Crystal  Symmetry  Method  Enthalpy of formation [eV atom⁻¹]
KHI2  Pmmn  r2SCANh  -0.85
double perovskite TiZnLa2O6  -  HSE06  -3.12
Sn3Te2Se  Cm  r2SCAN+rVV10  -0.33
SnPtS4  P2/m  r2SCAN+rVV10  -0.50